r2SCAN+rVV10 gives a neutral rhodium vacancy (V_Rh) in FeRhNi2 [I4/mmm, No. 139] (36-atom simulation cell) a D(E) averaged from about 0.4 eV below to about 0.4 eV above EF of 0.639 states/eV per atom, a spin polarisation in the vicinity of the Fermi level of -44.36 %, a total spin magnetic moment of the cell of 47.74 μB and a largest single-site spin moment (m_max) of 3.260 μB. r2SCAN+SOC predicts that a neutral copper-on-lanthanum antisite (Cu_La) in La2Ir3CuAl4 [C222, No. 21] (30-atom simulation cell) has a D(E) averaged from about 0.4 eV below to about 0.4 eV above EF of 0.558 states/eV per atom. HISS gives YCu4P2 [P4_2/mnm, No. 136] a D(E) averaged from about 0.4 eV below to about 0.4 eV above EF of 0.179 states/eV per atom. LDA gives a neutral aluminum-on-zirconium antisite (Al_Zr) in Zr2NiAl8 [P4/mmm, No. 123] (33-atom simulation cell) a D(E) averaged from about 0.4 eV below to about 0.4 eV above EF of 0.363 states/eV per atom. TM predicts that LaPd4Al [Cmmm, No. 65] has a D(E) averaged from about 0.4 eV below to about 0.4 eV above EF of 0.370 states/eV per atom. r2SCAN predicts that Ni6TiGe4 [P-6m2, No. 187] has a D(E) averaged from about 0.4 eV below to about 0.4 eV above EF of 0.562 states/eV per atom. r2SCAN predicts that neutral interstitial bismuth (Bi_i) in Mg4Bi3 [I-43d, No. 220] (28-atom simulation cell) has a D(E) averaged from about 0.4 eV below to about 0.4 eV above EF of 0.335 states/eV per atom. r2SCAN predicts that zirconium incorporated on the hafnium sublattice (Zr_Hf) in Hf2Ta2V3C7 [R-3m, No. 166] (16.7% Zr doping) has a D(E) averaged from about 0.4 eV below to about 0.4 eV above EF of 0.411 states/eV per atom. r2SCAN predicts that a neutral niobium-on-germanium antisite (Nb_Ge) in C40 niobium digermanide (27-atom simulation cell) has a D(E) averaged from about 0.4 eV below to about 0.4 eV above EF of 0.362 states/eV per atom. HSE06 predicts that a neutral tantalum-on-gallium antisite (Ta_Ga) in Ta4CuGa [I422, No. 97] (24-atom simulation cell) has a D(E) averaged from about 0.4 eV below to about 0.4 eV above EF of 0.586 states/eV per atom. BEEF-vdW predicts that MnCoGa2 [P4/mmm, No. 123] has a D(E) averaged from about 0.4 eV below to about 0.4 eV above EF of 0.560 states/eV per atom, a spin polarisation in the vicinity of the Fermi level of -20.83 % and a largest single-site spin moment (m_max) of 2.739 μB. PBEsol gives yttrium incorporated on the scandium sublattice (Y_Sc) in B2 ScAu (1 of 16 replaced) a D(E) averaged from about 0.4 eV below to about 0.4 eV above EF of 0.822 states/eV per atom. HSE06 gives phosphorus incorporated on the arsenic sublattice (P_As) in Sc3AsS2 [P-3m1, No. 164] (1 of 4 replaced) a D(E) averaged from about 0.4 eV below to about 0.4 eV above EF of 0.353 states/eV per atom. PBEsol gives a neutral H interstitial in Au5In3 [Cmcm] (32-atom cell) a D(E) averaged from about 0.4 eV below to about 0.4 eV above EF of 0.322 states/eV per atom. PBEsol gives a neutral tantalum vacancy (V_Ta) (13-fold site) in a sheet of Ta2Se (54-atom simulation cell) a D(E) averaged from about 0.4 eV below to about 0.4 eV above EF of 0.535 states/eV per atom. PBEsol gives Hf2TaNbO8 [Cmm2, No. 35] a D(E) averaged from about 0.4 eV below to about 0.4 eV above EF of 0.536 states/eV per atom.